First-principles data

LaCuSe2 (C2/m) was studied in r²SCAN, where its mean distance from the La site to its 9 nearest neighbours equals 3.168 Å.